ionizing electron–TaCl$_3$(NH$_2$) collision producing TaCl$_3$ + NH$_2$⁺ + 2e in the gas phase by CCSD(T)//ωB97X-D3(BJ) (remark: not checked against measurements; a ground state's spin is unsure) => thermochemical threshold at 0 K 15.13 eV
the gas-phase dissociative ionization e⁻ + InF2(NH2) → InF2 + NH2⁺ + 2 e⁻ by CCSD(T)//ωB97X-D3(BJ) (remark: not checked against measurements) => thermochemical threshold at 0 K 14.08 eV
gas-phase reaction e + AsF$_3$ → AsF$_2$ + F⁺ + 2e by PBE0-D3(BJ)//ωB97X-D3(BJ) (remark: not checked against measurements) => thermochemical threshold at 0 K 22.26 eV
gas-phase dissociative electron attachment e⁻ + ZnEt(NEtMe) → Zn(NEtMe)⁻ + C2H5 by B2GP-PLYP-D3(BJ)//ωB97X-D3(BJ) (remark: not checked against measurements) => thermochemical threshold at 0 K 1.63 eV
gas-phase dissociative electron attachment e⁻ + InEtCl2 → InCl2⁻ + C2H5 by B2GP-PLYP-D3(BJ)//ωB97X-D3(BJ) (remark: not checked against measurements) => thermochemical threshold at 0 K -0.89 eV
gas-phase dissociative ionization e⁻ + CH2NMe2 → CH3N(CH)CH3 + H⁺ + 2 e⁻, parent molecule: dimethylaminomethyl radical by PBE0-D3(BJ)//ωB97X-D3(BJ) (remark: not checked against measurements) => thermochemical threshold at 0 K 16.77 eV
the gas-phase dissociative electron attachment e⁻ + WCl5(NH2) → WCl4(NH2)⁻ + Cl by ωB97M-V//ωB97X-D3(BJ) (remark: not checked against measurements; far from the other functionals) => thermochemical threshold at 0 K -1.43 eV
gas-phase reaction e + NbI$_2$ → NbI + I⁺ + 2e by B2GP-PLYP-D3(BJ)//ωB97X-D3(BJ) (remark: not checked against measurements; includes a large, rough spin-orbit shift) => thermochemical threshold at 0 K 13.93 eV
gas-phase dissociative electron attachment e⁻ + Si(NH2)(NMe2) → Si(NMe2) + NH2⁻ by ωB97M-V//ωB97X-D3(BJ) (remark: not checked against measurements) => thermochemical threshold at 0 K 3.61 eV
gas-phase dissociative electron attachment e⁻ + SnCl2(OiPr) → SnCl2 + OiPr⁻ by r²SCAN-D4//ωB97X-D3(BJ) (remark: not checked against measurements) => thermochemical threshold at 0 K -0.23 eV
the gas-phase dissociative electron attachment e⁻ + GeOI2 → GeOI + I⁻ by CCSD(T)//ωB97X-D3(BJ) (remark: not checked against measurements) => thermochemical threshold at 0 K -0.88 eV
F⁻ production by DEA to gas-phase GeOF$_2$ with GeOF as the neutral fragment by PBE0-D3(BJ)//ωB97X-D3(BJ) (remark: not checked against measurements) => thermochemical threshold at 0 K 1.12 eV